compound & method & remark & DH_298 (bond dissociation enthalpy) [kJ/mol] \\
\hline
gas-phase reaction In(allyl) → In + allyl & r²SCAN-D4//PBE0-D3(BJ) & not checked against measurements; spin-orbit coupling is treated only roughly & 175.0 \\